{"compound": "Al2SeS", "space_group": "Pmn21, no. 31", "system": "under uniaxial strain of -1% in the [001] direction", "method": "PBE", "d_max from Se to its first coordination shell [Å]": 2.476, "average transverse strain [%]": 0.441}
{"compound": "InGaTeSe", "space_group": "P2/m, no. 10", "system": "under uniaxial strain of +1.6% in the [001] direction", "method": "r2SCAN", "d_max from Se to its first coordination shell [Å]": 3.233, "average transverse strain [%]": -0.413}
{"compound": "TaSnSe4", "space_group": "P2/m, no. 10", "system": "under uniaxial strain of +1.5% in the [001] direction", "method": "PBE+D3(BJ)", "d_max from Se to its first coordination shell [Å]": 2.822, "average transverse strain [%]": -0.475}
{"compound": "PbCd6HgSe8", "space_group": "Pm", "system": "+1.5% biaxial strain in the (001) plane", "method": "PBEsol", "d_max from Se to its first coordination shell [Å]": 2.906, "strain perpendicular to the (001) plane [%]": -1.594}
{"compound": "HfZrTi2Se8", "space_group": "Pmm2, no. 25", "system": "under biaxial strain of -1% in the (001) plane", "method": "PBEsol", "d_max from Se to its first coordination shell [Å]": 2.704, "strain perpendicular to the (001) plane [%]": 0.574}
{"compound": "InGaAl2Se6", "space_group": "Cm, no. 8", "system": "under biaxial strain of +1.2% in the (001) plane", "method": "r2SCAN", "d_max from Se to its first coordination shell [Å]": 2.691, "strain perpendicular to the (001) plane [%]": -0.402}
{"compound": "ZrMoSe2Te2", "space_group": "Cm, no. 8", "system": "under uniaxial strain of -1% in the [001] direction", "method": "PBE+D3(BJ)", "d_max from Se to its first coordination shell [Å]": 2.630, "average transverse strain [%]": 0.275}
{"compound": "Cd6S5Se", "space_group": "Cm, no. 8", "system": "under biaxial strain of +1% in the (001) plane", "method": "PBEsol", "d_max from Se to its first coordination shell [Å]": 2.631, "strain perpendicular to the (001) plane [%]": -1.253}
{"compound": "SnGe3SSe3", "space_group": "Pm, no. 6", "system": "under uniaxial strain of +1.5% in the [001] direction", "method": "rev-vdW-DF2", "d_max from Se to its first coordination shell [Å]": 2.840, "average transverse strain [%]": -0.257}
{"compound": "ZrPdSe4", "space_group": "P2/m, no. 10", "system": "under uniaxial strain of -2.4% in the [001] direction", "method": "rev-vdW-DF2", "d_max from Se to its first coordination shell [Å]": 2.694, "average transverse strain [%]": 0.735}
{"compound": "Cu6SeS5", "space_group": "Cm, no. 8", "system": "under biaxial strain of -0.8% in the (010) plane", "method": "r2SCAN", "d_max from Se to its first coordination shell [Å]": 2.363, "strain perpendicular to the (010) plane [%]": 0.733}
{"compound": "Pb4Sn2S4TeSe", "space_group": "Amm2", "system": "+1% biaxial strain in the (001) plane", "method": "PBE", "d_max from Se to its first coordination shell [Å]": 3.121, "strain perpendicular to the (001) plane [%]": -1.255}
{"compound": "CdZn3S3Se", "space_group": "Cm, no. 8", "system": "under biaxial strain of -0.8% in the (001) plane", "method": "PBE", "d_max from Se to its first coordination shell [Å]": 2.510, "strain perpendicular to the (001) plane [%]": 0.788}
{"compound": "LuNbSe6", "space_group": "Pm, no. 6", "system": "at 4 GPa", "method": "PBE+D3(BJ)", "d_max from Se to its first coordination shell [Å]": 2.837, "relative volume variation [%]": -7.895}
{"compound": "Mg3Cd4HgSe8", "space_group": "Pm, no. 6", "system": "under biaxial strain of -2% in the (010) plane", "method": "LDA", "d_max from Se to its first coordination shell [Å]": 2.617, "strain perpendicular to the (010) plane [%]": 2.392}
{"compound": "Cd2Hg3Se2Te3", "space_group": "Imm2, no. 44", "system": "under biaxial strain of -1.5% in the (001) plane", "method": "PBEsol", "d_max from Se to its first coordination shell [Å]": 2.686, "strain perpendicular to the (001) plane [%]": 2.140}
{"compound": "Mo4S7Se", "space_group": "Pm", "system": "+0.75% uniaxial strain along [010]", "method": "PBE+D3(BJ)", "d_max from Se to its first coordination shell [Å]": 2.523, "average transverse strain [%]": -0.138}
{"compound": "In6Se7", "space_group": "P21/m, no. 11", "system": "at 1 GPa", "method": "PBEsol", "d_max from Se to its first coordination shell [Å]": 3.067, "relative volume variation [%]": -2.210}
{"compound": "SnSSe", "space_group": "Cc, no. 9", "system": "under uniaxial strain of -0.8% in the [010] direction", "method": "r2SCAN", "d_max from Se to its first coordination shell [Å]": 2.542, "average transverse strain [%]": 0.164}
{"compound": "HgSnSeTe", "space_group": "Ima2, no. 46", "method": "PBE", "d_max from Se to its first coordination shell [Å]": 3.020}
{"compound": "CuGaSeTe", "space_group": "I212121, no. 24", "system": "under biaxial strain of +3% in the (001) plane", "method": "LDA", "d_max from Se to its first coordination shell [Å]": 2.469, "strain perpendicular to the (001) plane [%]": -3.602}
{"compound": "MgZnSeTe", "space_group": "Pmm2, no. 25", "system": "under biaxial strain of +1% in the (001) plane", "method": "PBEsol", "d_max from Se to its first coordination shell [Å]": 2.583, "strain perpendicular to the (001) plane [%]": -1.270}
{"compound": "SnGeSeTe", "space_group": "Amm2", "system": "-1.5% biaxial strain in the (001) plane", "method": "PBEsol", "d_max from Se to its first coordination shell [Å]": 3.138, "strain perpendicular to the (001) plane [%]": 0.058}
{"compound": "Sn3S4Se2", "space_group": "Cm", "system": "-1.5% biaxial strain in the (001) plane", "method": "PBE+D3(BJ)", "d_max from Se to its first coordination shell [Å]": 2.695, "strain perpendicular to the (001) plane [%]": 1.361}
{"compound": "SnSe2 (tin(IV) selenide)", "space_group": "Ibam, no. 72", "system": "under uniaxial strain of +1% in the [100] direction", "method": "r²SCAN+D3(BJ)", "d_max from Se to its first coordination shell [Å]": 2.553}
{"compound": "Pb6Sn2Se3Te5", "space_group": "Amm2, no. 38", "system": "under biaxial strain of -1% in the (001) plane", "method": "PBEsol", "d_max from Se to its first coordination shell [Å]": 3.112, "strain perpendicular to the (001) plane [%]": 0.113}
{"compound": "Cd3ZnTe2Se2", "space_group": "Cmm2, no. 35", "system": "under biaxial strain of -0.5% in the (010) plane", "method": "PBE", "d_max from Se to its first coordination shell [Å]": 2.718, "strain perpendicular to the (010) plane [%]": 0.441}
{"compound": "Sn4S7Se", "space_group": "Cm", "system": "-1% uniaxial strain along [001]", "method": "PBE+D3(BJ)", "d_max from Se to its first coordination shell [Å]": 2.694, "average transverse strain [%]": 0.279}
{"compound": "InGa7Se4S4", "space_group": "Cm, no. 8", "system": "under uniaxial strain of +2% in the [010] direction", "method": "PBE+D3(BJ)", "d_max from Se to its first coordination shell [Å]": 2.614, "average transverse strain [%]": -0.453}
{"compound": "SnGeSe2", "space_group": "Pmc21", "system": "-1.5% uniaxial strain along [100]", "method": "rVV10", "d_max from Se to its first coordination shell [Å]": 2.882, "average transverse strain [%]": 0.641}
{"compound": "Co2GeS2Se", "space_group": "P21, no. 4", "system": "under biaxial strain of +1.2% in the (010) plane", "method": "PBEsol", "d_max from Se to its first coordination shell [Å]": 2.401, "strain perpendicular to the (010) plane [%]": -0.423}
{"compound": "CuGaSSe", "space_group": "Cc", "system": "+2.4% biaxial strain in the (100) plane", "method": "PBE", "d_max from Se to its first coordination shell [Å]": 2.507, "strain perpendicular to the (100) plane [%]": -1.480}